DFT results

Within PBE0-D3(BJ), the gas-phase reaction SiH2F2 → SiHF + HF (remark: not checked against measurements) is found to have a 298 K enthalpy of reaction of 340.0 kJ/mol and a ΔrS at 298 K, 1 bar of 150 J/(mol K).